Compound; Space group; Case; Theory; Remark; Result
Sc4S3Se3; -; sheet; LAK; -; electron affinity 4.9 eV
Ru2CoAl3; Pmmm; -; DFT-PBE; -; bulk modulus 194 GPa
GaRu2Al; Fm-3m; on the lattice of GaNi2Al; DFT (LDA); -; "density of states within about 0.2 eV of the Fermi level 0.656 states/eV per atom; mean Fermi velocity 5.960 10⁵ m/s"
CoNiGeSi; P21/m; +2.25% uniaxial strain along [001]; DFT-PBE; -; longest distance from Si to its first shell of neighbours 2.403 Å
Tl9Sb2AsS9; P3m1; +1% biaxial strain in the (11-20) plane; DFT-PBE; -; electron effective mass 0.59 m_e
Zr2WTiSe8; -; sheet; DFT-PBE; doubtful; density of states within about 0.2 eV of the Fermi level 0.484 states/eV per atom
WNbCo4; F-43m; -; DFT-PBEsol; -; formation energy -0.1 eV/atom
In3As2Sb; I-4m2; -; MACE-MPA-0 (machine-learned potential); -; lowest optical phonon at the zone centre (negative if imaginary) 47.38 cm⁻¹